Computed values

r²SCAN run on hexagonal Fe3MnZr2 in P63/mmc, #194 finished: net moment = 1.22 μB per atom
r²SCAN run on Sr3Co(CN)3 in P63/m finished: net moment = 0.00 μB per atom
r2SCANh run on triclinic Cd15Mg8PbS24 in P1, #1 finished: net moment = 0.00 μB per atom
r²SCAN run on Rh2O3 in R-3c finished: net moment = 0.00 μB per atom
r²SCAN run on triclinic TiZr4Ca4Ge7O28 in P1, #1 finished: net moment = 0.00 μB per atom
r2SCAN+D4 run on TaXe15N16H16O48F32 in Cm (remark: the magnetic order is undecided) finished: net moment = 0.01 μB per atom
GGA-PBEsol run on orthorhombic Ti2HfGe in Cmcm, #63 finished: net moment = 0.00 μB per atom
r2SCAN+rVV10 run on La3Ni3Bi in Cmcm finished: net moment = 0.00 μB per atom
r2SCAN+rVV10 run on monoclinic Bi3SbTe2 in C2/c, #15 finished: net moment = 0.00 μB per atom
r²SCAN run on Nd2CuSn6 in Cmmm (remark: 4f moments left out) finished: net moment = 0.00 μB per atom
r²SCAN run on Pd4GaSi in Pmc21 finished: net moment = 0.00 μB per atom
r²SCAN run on triclinic Ag16Ge7RuO24 in P1, #1 finished: net moment = 0.00 μB per atom
r²SCAN run on La2Au5Sn3 in C2/c finished: net moment = 0.00 μB per atom
r²SCAN run on La4Pt2Bi in Cmcm finished: net moment = 0.00 μB per atom
HSE run on tetragonal Al2MgSiN4 in I-42m, #121 finished: net moment = 0.00 μB per atom
r2SCAN+U+rVV10 run on Mg8Mn3O11 in R-3m finished: net moment = 0.00 μB per atom